With r²SCAN, we obtain for CaCr6S8 in R-3 a ratio of bulk to shear moduli (K/G) of 1.85, a vl of 5.18 km/s, a shear sound velocity of 2.90 km/s, a mean acoustic wave velocity of 3.23 km/s, a Debye temperature TD of 365 K and a κ_min of 0.88 W/m-K.